First-principles data

PBE run on hexagonal ordered Hf₀.₅Ti₀.₅N [P-6m2] (remark: doubtful) finished: average vF = 4.011 10⁵ m/s